DFT results

When MoF6 adsorbed on amorphous Si₃N₄ functionalized with fluorine at 4.3 atoms/nm² and NH at 4.3 groups/nm² (slab cell with a surface area of 1.16 nm²) is calculated with r2SCAN+rVV10 (remark: not checked against measurements; one patch of a glass that a learned potential made; the slab has a lower form), the molecular adsorption energy (negative if bound) is -0.63 eV.

We ran rev-vdW-DF2//r2SCAN+rVV10 on H2 adsorbed on amorphous SiO₂ with 4.1 OH/nm², functionalized by O-H* + MoOCl₄ → O-MoOCl₃* + HCl (slab cell with a surface area of 1.45 nm²) (remark: not checked against measurements; one patch of a glass that a learned potential made; the slab has a lower form) and found that its molecular adsorption energy (negative if bound) is -0.02 eV.

We ran r2SCAN+rVV10 on C6H6 adsorbed on bare Ru(0001) slab (slab cell with a surface area of 1.01 nm²) and found that its molecular adsorption energy (negative if bound) is -2.77 eV.

When NH3 adsorbed on a full inhibitor layer of aniline (bound by aniline → C6H6N* + ½ H2; 2.0 per nm²) on bare W(110) (1.48 nm² cell) is calculated with rev-vdW-DF2//r2SCAN+rVV10 (remark: r2SCAN+rVV10 missed its lab check on layers' densities and losses; the reference surface relaxed to a lower form), the molecular adsorption energy (negative if bound) is -0.70 eV.

We ran ωB97M-V//r2SCAN+rVV10 on tetrakis(ethylmethylamido)hafnium adsorbed on a full inhibitor layer of bis(dimethylamino)dimethylsilane (bound by SiMe2(NMe2)2 + H* → SiC4H12N* + C2H7N; 1.7 per nm²) on amorphous HfO2 with 6.7 OH per nm² (1.19 nm² cell) (remark: not checked against measurements; one patch of a glass that a learned potential made) and found that its molecular adsorption energy (negative if bound) is -1.18 eV.

We ran r2SCAN+rVV10 on p-toluidine adsorbed on bare Cu(111) slab (slab cell with a surface area of 0.88 nm²) and found that its molecular adsorption energy (negative if bound) is -1.32 eV.

When Mo(CO)6 adsorbed on a full inhibitor layer of (dimethylamino)trimethylsilane (bound by SiMe3(NMe2) + H* → SiC3H9* + C2H7N; 2.7 per nm²), less one molecule per cell, on a-Al₂O₃ with a surface OH coverage of 7.2 per nm² (slab cell with a surface area of 1.11 nm²) is calculated with HSE06-D3(BJ)//r2SCAN+rVV10 (remark: not checked against measurements; one patch of a glass that a learned potential made; the slab has a lower form), the molecular adsorption energy (negative if bound) is -0.75 eV.

We ran r2SCAN+rVV10 on H2 adsorbed on a full inhibitor layer of aniline (bound by aniline + OH* → C6H6N* + H2O; 3.9 per nm²) on a-Ta₂O₅ with a surface OH coverage of 4.7 per nm² (slab cell with a surface area of 1.27 nm²) (remark: this method missed its lab check on layers' densities and losses; one patch of a glass that a learned potential made; the slab has a lower form) and found that its molecular adsorption energy (negative if bound) is -0.08 eV.

When WF6 adsorbed on TiN(111) covered by a complete O layer continuing the N sublattice, with H on one third of the O atoms (slab cell with a surface area of 0.93 nm²) is calculated with r2SCAN+rVV10 (remark: not checked against measurements; crowded by its periodic images; the adsorbed molecule is an ion), the molecular adsorption energy (negative if bound) is -0.97 eV.

When BCl3 adsorbed on Si₀.₅Ge₀.₅(100)-2×1 surface with one chlorine atom bonded to each end of every dimer (slab cell with a surface area of 1.22 nm²) is calculated with HSE06-D3(BJ)//r2SCAN+rVV10 (remark: not checked against measurements; one random arrangement of the alloy), the molecular adsorption energy (negative if bound) is -0.31 eV.